Computed values

With PBEsol ΔSCF on HSE06 geometries, we obtain for an O atom (bonded to 1 C at 1.44 Å and 1 Al at 1.75 Å with an angle of 138°; 2.4 Å from the defect's centre; 0.5 Å into the amorphous Al2O3 from the interface at the C face (000-1) of 4H-SiC) at an O vacancy (charge -1; spin moment 1 μB; 1.8 Å into the amorphous Al2O3 from the interface at the C face (000-1) of 4H-SiC) in a stack of Al₂O₃/4H-SiC(0001) stack (remark: atoms' shifts narrowly missed their lab check; one small model of the interface; the mean of any spin-split line) an O 1s BE shift vs. the same atom without the defect of -0.29 eV.

With DFT-PBEsol, we obtain for the band of the Si-O stretch of O bonded to Hf and Si (one mode per cell) at the reacting site after the step O-H* + Si(nPr)Cl3 → O-Si(nPr)Cl2* + HCl on hydroxylated monoclinic HfO₂(1̄11) with terminal and bridging OH densities of 2.3 and 2.3 nm⁻² respectively (1.3 nm² surface cell) (remark: such values missed their lab check in r2SCAN+rVV10; the product may have lower forms) a wave number (harmonic) of 872 1/cm.

Calculations on a C atom (in C4H10Ga; bonded to 3 H and C; one of 2 alike) of the adsorbed product of the step O-H* + GaEt3 → O-GaEt2* + C2H6 on hydroxylated α-Al2O3(0001), with 15.3 bridging OH per nm² (coverage 0.73 per nm²) with r2SCAN on r2SCAN+rVV10 geometries (remark: the product may have lower forms) yield a ground-state Bader charge of C of 0.02 e and a spread of initial-state C 1s binding-energy shifts over like sites (maximum minus minimum) of 0.26 eV.

Calculations on an In atom (bonded to 5 O at 2.04 to 2.31 Å) in a-In-Ga-O (cation ratio In:Ga = 2:1) (quenched, defect-free, sample ID 3) with HSE06 on r2SCAN geometries (remark: such values missed their lab check, which had only other elements; a learned potential made the glass) yield a C_Q(¹¹⁵In) of 189 MHz.

Calculations on an ordered monolayer of the carboxylic acid C12H22O2 (R-COOH → RCOO* + H*, R = undec-10-enyl, H* on a surface anion) on unfunctionalized AlN(101̄0) with rev-vdW-DF2 (remark: not checked against measurements; a small difference, which magnifies errors) yield a reaction energy ΔE_r per molecule inserted into the monolayer (from 2.59 to 3.24 molecules/nm², negative if downhill) of -5.5 eV and a reaction energy ΔE_r per molecule inserted into the monolayer (from 3.24 to 4.32 molecules/nm², negative if downhill) of -3.0 eV.

Calculations on Mg solute at a Σ27 [11̄0](115) symmetric tilt GB in FCC Cu (one solute per 1.00 nm² of GB, occupying the Cu site that is most compressed) with DFT (r2SCAN) (remark: this method missed its lab check) yield a ΔE_seg (bulk Cu substitutional reference, negative = exothermic segregation) of 0.24 eV.

Calculations on a Ga atom (bonded to 4 O; to 5 O without the defect; 3.83 Å from the defect) at an O vacancy (charge +2; the missing O was bonded to 1 In, 1 Ga and 1 Zn; nearest metals Zn at 1.7 Å, Ga at 1.9 Å, In at 2.3 Å, Ga at 3.5 Å and Ga at 3.8 Å) in amorphous In-Ga-Zn-O (In:Ga:Zn = 2:3:1) with DFT (r2SCAN) (remark: such values missed their lab check; a learned potential made the glass) yield a nuclear quadrupole coupling constant C_Q of ⁷¹Ga of 22.4 MHz and a η (EFG) of 0.24.

With TASK, we obtain for interstitial H near the Si(001)/HfSiO₄ interface (6.8 Å into the amorphous HfSiO4 from interface 1, the upper (001) face of Si against HfSiO4, bonded to 1 O at charge +1, bonded to 1 Hf at charge -1) (remark: one site in one model; shallow levels aren't counted) a ground-state charge state in the p-type limit (E_F at the Si VBM) of 1 e and an equilibrium charge state at E_F = E_C in Si of -1 e.

With r2SCAN molecular dynamics, we obtain for one impact of a neutral 50 eV Ar atom on bare α-quartz SiO₂(0001) with a siloxane-bridged termination (incident along the normal, aimed at a point 0.1 Å from the highest Si atom, on a line that passes 1.57 Å from O at the top and 1.51 Å from O 0.1 Å below the top, slab at 0 K, depths below the host's highest atom, negative above it) (remark: one trajectory, not a mean) a total kinetic energy of the slab atoms after 44.2 fs of 20.62 eV, a total kinetic energy of the slab atoms after 63.8 fs of 17.57 eV, a total kinetic energy of the slab atoms after 81.6 fs of 17.95 eV, a total kinetic energy of the slab atoms after 123.7 fs of 17.64 eV and a total kinetic energy of the slab atoms after 373.7 fs of 9.07 eV.

Calculations on an O atom (bonded to 4 In at 2.08 to 2.25 Å) in a-In-Ga-O (cation ratio In:Ga = 3:1) (quenched, defect-free, sample ID 6) with DFT (r2SCAN) (remark: such values missed their lab check; a learned potential made the glass) yield a ¹⁷O quadrupolar coupling constant C_Q of -2.01 MHz and a η (EFG) of 0.75.

Calculations on an ordered monolayer of the thiol C11H24OS (R-SH → RS* + ½ H2, R = 11-hydroxyundecyl) on clean gold (111) surface (molecules packed at 5.49 per nm², 2 to a cell) with r2SCAN+rVV10 on rev-vdW-DF2 geometries (remark: not checked against measurements; without the herringbone reconstruction) yield a work function Φ of the uncoated substrate of 5.28 eV.

Calculations on an ordered monolayer of the sulfonic acid C10H5F17O3S (R-SO3H → RSO3* + H*, R = 1H,1H,2H,2H-perfluorodecyl, H* on a surface anion) on clean h-La₂O₃(0001) surface (molecules packed at 2.99 per nm², 2 to a cell) with rev-vdW-DF2 (remark: this kind of calculation missed its lab check; such tilts were far too large; includes a rearrangement of the surface) yield a mean chain tilt from the substrate normal of 40.5 degrees.

Calculations on SiC (P63mc) (wurtzite structure, in tension along [10-10], other stresses relaxed) with DFT (r2SCAN) yield a dilatation at 1% applied strain in tension of 0.7 %, a dilatation at 2.5% applied strain in tension of 1.9 %, a dilatation at 5% applied strain in tension of 3.9 %, a dilatation at 7.5% applied strain in tension of 5.9 %, a dilatation at 10% applied strain in tension of 8.0 % and a dilatation at 12.5% applied strain in tension of 10.2 %.

With HSE06 on r2SCAN geometries, we obtain for an O atom (bonded to 3 Ga at 1.84 to 2.04 Å) (the higher in coupling of 2 such) in amorphous Ga2O3 (defect-free, quenched sample 7) (remark: such values missed their lab check; a learned potential made the glass) a ¹⁷O quadrupolar coupling constant C_Q of 7.01 MHz.

Calculations on the gas-phase abstraction Rh(Me-amd)(CO)2 + CH3 → Rh(CH3NC(CH2)NCH3)(CO)2 + CH4 (Me-amd: N,N'-dimethylacetamidinate) with ωB97X-D3(BJ) yield a S(products) − S(reactants) at 298 K and 1 bar of -11.1 J/(mol K) and a vibrational zero-point term in Δ_rH of 4.1 kJ/mol.

With HSE06 ΔSCF on r2SCAN+rVV10 geometries, we obtain for a surface N atom (bonded to 3 Ga, and to Cl of the adsorbate; level with the adsorbate-free surface's top heavy atom) beside reacted Cl2 (split into Cl (on N) and Cl (on Ga)) on clean (101̄0)-oriented GaN surface (adsorbed at an areal density of 1.01/nm²) (remark: its lab check passed, but had no case like this; other products may be lower; less sure, as electrons probably drifted into a level that the hole pulls down) a N 1s core ionization energy (relative to the vacuum level of the surface with no adsorbate, calibrated using one experimental peak) of 403.72 eV and a XPS chemical shift of N 1s from the substrate component of 1.93 eV.